* orthorhombic HfZr₂IrCu₂Al₃ (Amm2): r²SCAN quadrupole coupling size (Zr) 20.6 MHz, highest NQR line (Zr) 6.17 MHz, field gradient Vzz (Cu) -2.54 ×10²¹ V/m², field gradient's asymmetry (Cu) 0.35, quadrupole coupling size (Cu) 13.5 MHz, highest NQR line (Cu) 6.88 MHz
* orthorhombic Ca₂CoRh₄B₄ (Fmmm): r²SCAN quadrupole coupling size (Co) 29.7 MHz, highest NQR line (Co) 6.36 MHz, field gradient Vzz (B) 0.85 ×10²¹ V/m², field gradient's asymmetry (B) 0.91, quadrupole coupling size (B) 0.830 MHz, highest NQR line (B) 0.469 MHz
* rhombohedral ZrTa(PO₄)₃ (R3c): r²SCAN quadrupole coupling size (Ta) 4.46 MHz, highest NQR line (Ta) 0.955 MHz, field gradient Vzz (P) -2.29 ×10²¹ V/m², field gradient's asymmetry (P) 0.37
* LiCaGaN2 (P21/c): r²SCAN quadrupole coupling size (Ca) 2.03 MHz, highest NQR line (Ca) 0.400 MHz, field gradient Vzz (Ga) -2.54 ×10²¹ V/m², field gradient's asymmetry (Ga) 0.58, quadrupole coupling size (Ga) 10.5 MHz, highest NQR line (Ga) 5.53 MHz
* tetragonal Fe₃GeN (P-4m2): r²SCAN quadrupole coupling size (N) 0.044 MHz, highest NQR line (N) 0.033 MHz
* orthorhombic Cs₂LiCoO₄ (Fddd): r2SCAN+U quadrupole coupling size (Li) 0.117 MHz, highest NQR line (Li) 0.063 MHz, field gradient Vzz (Co) -0.88 ×10²¹ V/m², field gradient's asymmetry (Co) 0.37, quadrupole coupling size (Co) 8.93 MHz, highest NQR line (Co) 1.89 MHz
* K4ScPu3O12 (I4/m): r2SCAN+U quadrupole coupling size (Sc) 15.4 MHz, highest NQR line (Sc) 3.29 MHz
* monoclinic NH₄Ni(HCO₂)Cl₂ (C2/c): r2SCAN+U+rVV10 quadrupole coupling size (Ni) 11.4 MHz, highest NQR line (Ni) 5.69 MHz, field gradient Vzz (C) 4.22 ×10²¹ V/m², field gradient's asymmetry (C) 0.67, field gradient Vzz (O) -10.9 ×10²¹ V/m², field gradient's asymmetry (O) 0.78
* tetragonal Rb₂MgTiS₄ (I-4): r2SCAN+rVV10 quadrupole coupling size (Ti) 15.1 MHz, highest NQR line (Ti) 3.23 MHz, field gradient Vzz (S) 1.88 ×10²¹ V/m², field gradient's asymmetry (S) 0.68, quadrupole coupling size (S) 3.15 MHz, highest NQR line (S) 1.69 MHz
* triclinic Ru(HF₂)F₄ (P-1): r2SCAN+rVV10 quadrupole coupling size (H) 0.067 MHz, highest NQR line (H) 0.055 MHz
* tetragonal Hf₂TiFe₃ (P4/mmm): r²SCAN quadrupole coupling size (Ti) 0.438 MHz, highest NQR line (Ti) 0.094 MHz
* orthorhombic SrAuScTe₃ (Pnma): r2SCAN+rVV10 quadrupole coupling size (Sc) 8.28 MHz, highest NQR line (Sc) 1.77 MHz
* monoclinic Ba₂Ni₂Ga₃ (C2/m): r²SCAN quadrupole coupling size (Ni) 10.1 MHz, highest NQR line (Ni) 5.75 MHz
* β-tantalum hemihydride: r²SCAN quadrupole coupling size (H) 0.033 MHz, highest NQR line (H) 0.027 MHz
* orthorhombic GdCo₂SiC (Cmcm): r²SCAN quadrupole coupling size (Co) 43.6 MHz, highest NQR line (Co) 9.29 MHz, field gradient Vzz (Si) 2.25 ×10²¹ V/m², field gradient's asymmetry (Si) 0.19, field gradient Vzz (C) -2.90 ×10²¹ V/m², field gradient's asymmetry (C) 0.48
* rhombohedral Sr₄MgGa₂ (R-3m): r²SCAN quadrupole coupling size (Ga) 3.26 MHz, highest NQR line (Ga) 1.63 MHz
* ScHf2Zr4 (R-3m): r²SCAN quadrupole coupling size (Hf) 1020 MHz, highest NQR line (Hf) 218 MHz
* orthorhombic Rb₂KCl₃ (Immm): r2SCAN+rVV10 quadrupole coupling size (K) 0.765 MHz, highest NQR line (K) 0.431 MHz
* LiCuVO4 (Imma): r2SCAN+U quadrupole coupling size (Cu) 95.1 MHz, highest NQR line (Cu) 47.6 MHz, field gradient Vzz (V) -1.34 ×10²¹ V/m², field gradient's asymmetry (V) 0.39, quadrupole coupling size (V) 1.69 MHz, highest NQR line (V) 0.356 MHz
* tetragonal LaBi₂Sb (P4/mmm): r2SCAN+rVV10 quadrupole coupling size (Bi) 601 MHz, highest NQR line (Bi) 100 MHz, field gradient Vzz (Sb) 38.2 ×10²¹ V/m², field gradient's asymmetry (Sb) 0.00, quadrupole coupling size (Sb) 502 MHz, highest NQR line (Sb) 151 MHz
* double perovskite Sr₂ZnUO₆: r²SCAN quadrupole coupling size (Zn) 1.40 MHz, highest NQR line (Zn) 0.384 MHz, field gradient Vzz (U) 5.46 ×10²¹ V/m², field gradient's asymmetry (U) 0.86
* orthorhombic Mg₂Ni₂In (Immm): r²SCAN quadrupole coupling size (Ni) 4.71 MHz, highest NQR line (Ni) 2.40 MHz, field gradient Vzz (In) 21.6 ×10²¹ V/m², field gradient's asymmetry (In) 0.67, quadrupole coupling size (In) 403 MHz, highest NQR line (In) 64.6 MHz
* TaVMo6 (P4/mmm): r²SCAN quadrupole coupling size (V) 0.185 MHz, highest NQR line (V) 0.040 MHz
* rhombohedral Li₃CaReN₃ (R-3): r²SCAN quadrupole coupling size (Ca) 2.05 MHz, highest NQR line (Ca) 0.440 MHz, field gradient Vzz (Re) 19.5 ×10²¹ V/m², field gradient's asymmetry (Re) 0.00, quadrupole coupling size (Re) 915 MHz, highest NQR line (Re) 274 MHz
* monoclinic LaAuBi (C2/m): r2SCAN+rVV10 quadrupole coupling size (Bi) 236 MHz, highest NQR line (Bi) 36.5 MHz
* CaMg2Pd2Sn2 (R-3m): r²SCAN quadrupole coupling size (Mg) 4.33 MHz, highest NQR line (Mg) 1.30 MHz, field gradient Vzz (Pd) 0.43 ×10²¹ V/m², field gradient's asymmetry (Pd) 0.00, quadrupole coupling size (Pd) 6.92 MHz, highest NQR line (Pd) 2.07 MHz
* orthorhombic Sc₂Pd₅Al (Pbam): r²SCAN quadrupole coupling size (Al) 5.40 MHz, highest NQR line (Al) 1.49 MHz
* monoclinic C₂H₁₀Co₂F₄N₂O₆P₂ (C2/c): r2SCAN+rVV10 quadrupole coupling size (Co) 98.8 MHz, highest NQR line (Co) 20.9 MHz, field gradient Vzz (C) 3.24 ×10²¹ V/m², field gradient's asymmetry (C) 0.36, field gradient Vzz (P) 6.90 ×10²¹ V/m², field gradient's asymmetry (P) 0.05
* orthorhombic CaMg₄Zn (Pmma): r²SCAN quadrupole coupling size (Zn) 3.28 MHz, highest NQR line (Zn) 0.901 MHz
* tetragonal Hf₂In₄Ga (P4/mbm): r²SCAN quadrupole coupling size (In) 327 MHz, highest NQR line (In) 51.2 MHz, field gradient Vzz (Ga) -10.3 ×10²¹ V/m², field gradient's asymmetry (Ga) 0.86, quadrupole coupling size (Ga) 42.5 MHz, highest NQR line (Ga) 23.7 MHz
* Ba2SrSbO6 (R-3): r²SCAN quadrupole coupling size (Sr) 21.2 MHz, highest NQR line (Sr) 3.54 MHz, field gradient Vzz (Sb) 0.22 ×10²¹ V/m², field gradient's asymmetry (Sb) 0.00, quadrupole coupling size (Sb) 2.84 MHz, highest NQR line (Sb) 0.852 MHz
* orthorhombic Y₆NiRu (Pmc2₁): r²SCAN quadrupole coupling size (Ru) 71.7 MHz, highest NQR line (Ru) 20.2 MHz